First-principles data

CaNiGe in P4/nmm, no. 129 / DFT-HSE06 / DOS within ~0.2 eV of E_F 0.526 states/eV per atom
magnesium tetraboride (MgB4) in Pnma, no. 62 / r2SCAN+D4 / theoretical maximum gap around the Fermi energy 0.448 eV / theoretical energy gap between occupied and unoccupied states 0.448 eV
SrPdAgSi2 in I-4m2 / vdW-DF3-opt2 (remark: doubtful: it includes the strain energy of another functional's geometry) / heat of formation -0.52 eV per atom
Rh4InSe8 in F-43m, no. 216, (001) facet, film thickness 10.5 Å / MACE-MPA-0 (machine-learned potential) / surface formation energy 0.38 J/m²
Nb2W3Mo2 in R-3m, no. 166, Va_W^× defect (next to 6 Mo and 2 W), 28-atom supercell, referenced to the pure elements / DFT-r2SCAN / ΔE_f 4.92 eV
LaPtSiGe in Amm2, no. 38 / BLYP (remark: doubtful: it includes the strain energy of another functional's geometry) / enthalpy of mixing ΔH_mix from the Cmcm end members LaPtSi2 and LaPtGe2 14.08 meV atom⁻¹
Y2Co17 in R-3m / DFT-PBEsol / DOS within ~0.4 eV of E_F 1.144 states/eV per atom / spin polarization near E_F -62.80 % / maximum spin magnetic moment on a single atom 1.682 μ_B
plattnerite (plumbic oxide), Fe_Pb defect, 1/8 substitution / DFT-r2SCAN / a-axis length 4.941 Å / c-axis lattice parameter 3.336 Å / ⟨d⟩ from the doped site to its 6 NNs 1.934 Å / volumetric strain based on volume per atom -4.294 %
AuIn, (001) film, film thickness ~13 Å / DFT (LDA) (remark: doubtful) / DOS within ~0.2 eV of E_F 0.365 states/eV per atom
Sc6PtSe2 in P-62m, (10-10) surface, 6.5 Å film / MS-B86bl (remark: doubtful: it includes the strain energy of another functional's geometry) / surface formation energy 0.69 J/m²
NiCuTe in P4/nmm, (001) surface, 17.3 Å film / DFT-HSE06 / DOS within ~0.2 eV of E_F 0.371 states/eV per atom
ZrTiGe2O8 in Cmm2, no. 35, (100) facet, film thickness 9.6 Å / DFT-HSE06 / average nearest-neighbor distance 1.856 Å / slab thickness between the outermost nuclei 8.861 Å / smallest interatomic separation 1.780 Å
SnSi2Ge3 in Pm, no. 6, Ge_Si^× defect (site 2 of 4), 24-atom supercell, referenced to the pure elements / DFT-PBEsol / ΔE_f -0.03 eV
FeAl2 in Fddd, no. 70, Rh_Fe defect, 1/16 substitution / PET-OMat-S+D3(BJ) (machine-learned potential) / ΔE_sub -1.23 eV
D03 Mg3Tb / DFT-PBEsol / theoretical bandgap energy 0.00 eV
TaNbAsP in Cm, no. 8 / DFT-r2SCAN / a-axis length 12.07 Å / lattice constant b 3.387 Å / c-axis lattice parameter 6.790 Å / calculated density 9.469 g/cm3 / average nearest-neighbor distance 2.561 Å / β (conventional cell) 106.3 °